Simulation summary

## trigonal KRhSe2 [P-3m1], (10-10) facet, 6.6 Å thick film
GGA-PBEsol results
ionization potential: 4.39 eV

## rhombohedral HgPbO3 [R-3], (11-20) facet, 11.6 Å thick film
GGA-PBEsol results
ionization potential: 6.63 eV

## CdAl4As4Se [R3m], (11-20) surface, 8.1 Å film
GGA-PBEsol results
ionization potential: 5.47 eV

## monoclinic ordered AlP0.8As0.2 [Cm], (010) facet, 3.9 Å thick film
HSE results
ionization potential: 6.48 eV

## orthorhombic RbTlAu2I4 [I222], (001) facet, 4.3 Å thick film
GGA-PBEsol results
ionization potential: 5.89 eV

## KLiBr2 [Cmcm], (010) surface, 21.7 Å film
mBEEF results
ionization potential: 7.10 eV

## monoclinic CaO2 [C2/c], (010) facet, 7.1 Å thick film
r²SCAN results
ionization potential: 4.38 eV

## SrS3 [Aea2], (100) surface, 10.1 Å film
HSE results
ionization potential: 5.07 eV

## tetragonal La2Zr2O5Te2 [I4/mmm], (101) facet, 4.1 Å thick film
r²SCAN results
ionization potential: 4.25 eV

## ordered GaP0.5As0.5, (010)-oriented film, ~14 Å thick ({11-20} of the parent hexagonal lattice)
HSE results
ionization potential: 5.27 eV

## monoclinic SnWMoS6 [Cm], two-dimensional structure, 2-layer
HSE06+D3 results
ionization potential: 5.92 eV

## MgZnTe2, (110) film, about 11 Å thick, with Se for the outermost Te
HISS results
ionization potential: 6.33 eV